Calculated properties

Compound & Symmetry & Case & Method & Remark & S (600 K, doping 1e+18 cm⁻³) [uV/K] & S (600 K, doping 1e+19 cm⁻³) [uV/K] & S (600 K, doping 1e+20 cm⁻³) [uV/K] & S (600 K, doping 1e+21 cm⁻³) [uV/K] \\
\hline
PbSe & Cmcm, #63 & hole transport & HSE06 with spin–orbit coupling & - & 574 & 377 & 195 & 81 \\
La$_{2}$SnO$_{5}$ & Pnma, #62 & hole transport & r²SCAN with spin–orbit coupling & The holes are so heavy that they may hop rather than move in bands, which the calculation assumes & 810 & 612 & 414 & 216 \\
Li$_{2}$P$_{2}$S$_{6}$ & C2/m, #12 & n-type conduction & r²SCAN with spin–orbit coupling & - & -662 & -464 & -270 & -110 \\
hexagonal antiperovskite Ba$_{3}$SbN & P6$_{3}$/mmc, #194 & hole transport & HSE06 with spin–orbit coupling & - & 466 & 277 & 130 & 68 \\